Task: estimate the DD-PBE0 on HSE06 geometries result for La on Hf's site next to W on Hf's site in HfZrO4 (space group Pc) (polar orthorhombic phase, Hf and Zr in alternate (001) planes, charge -2, spin 3/2, about C1 symmetry, nucleus: W with 6 O at 2.07 to 2.19 Å, part of the defect and with the most spin) (remark: transition-metal guests' couplings missed their lab check; the orbital term is left out, and may be large; the isotropic part lacks core polarization).
Answer: anisotropic ¹⁸³W hyperfine coupling constant b (A∥ = a + 2b) -2.53 MHz

Task: estimate the DD-PBE0 on HSE06 geometries result for a La–W defect pair (La_Hf–W_Hf) in baddeleyite-type HfO2 (charge -2, spin 3/2, about C1 symmetry, nucleus: W with 6 O at 2.03 to 2.20 Å, part of the defect and with the most spin) (remark: transition-metal guests' couplings missed their lab check; the orbital term is left out, and may be large; the isotropic part lacks core polarization).
Answer: anisotropic ¹⁸³W hyperfine coupling constant b (A∥ = a + 2b) 1.98 MHz